First-principles data

Formula  Symmetry  Case  Method  Remark  Result
Si  -  Ta_Si center, global-minimum configuration found for each charge state  HSE06  -  thermodynamic transition level ε(0/-1) relative to the valence band maximum at a hydrostatic volumetric strain of -1.5% 0.774 eV; thermodynamic transition level ε(0/-1) relative to the valence band maximum at a hydrostatic volumetric strain of +1.5% 0.785 eV; thermodynamic transition level 0/-1 above the valence band edge for -2% biaxial strain on (001), in the most stable defect orientation 0.761 eV; thermodynamic transition level 0/-1 above the valence band edge for +2% biaxial strain on (001), in the most stable defect orientation 0.682 eV; defect level E(0/-1) − Ev in the most stable orientation, uniaxially stressed along [110] to -1% strain 0.726 eV; defect level E(0/-1) − Ev in the most stable orientation, uniaxially stressed along [110] to +1% strain 0.754 eV
monoclinic HfO2(001) between Ti3AlC(001) electrodes  -  O atom (bonded to 1 Al at 1.87 Å and 2 Hf at 2.02 to 2.21 Å; 1.7 Å into the monoclinic HfO2(001) from the electrode's outer plane) in a stack  r2SCAN ΔSCF  atoms' shifts narrowly missed their lab check; one small model of the interface; the stack's own moments are left out; the oxide's binding energies are probably too high  EB(O 1s) relative to EF, calibrated to one measured peak 531.03 eV
Ru  P6_3/mmc, No. 194  foreign Au atom on the (0001) crystal face, Au adatom bound to the close-packed B-type step ({111}-like microfacet), one atom per 8.1 Å of step, unreconstructed stepped (01-19) surface, alternating A- and B-type steps, average terrace width 10.5 Å  PBEsol  converged only to about 0.04 eV  change in work function (Φ − Φ_clean) 0.03 eV
gaseous FeCl(CO)2⁻  -  triplet, anion of: dicarbonylchloroiron  ωB97X-D3(BJ)  -  vibrational zero-point energy 0.435 eV; lowest harmonic frequency 70 1/cm; highest harmonic vibrational frequency 2007 1/cm